| Formula | Space group | Theory | Computed VBM–CBM gap [eV] |
|---|---|---|---|
| cubic Cs3TlF6 | Fm-3m, #225 | HSE06 hybrid DFT | 5.60 |
| triclinic RbAu2Br7 | P1, #1 | HSE06 hybrid DFT | 1.45 |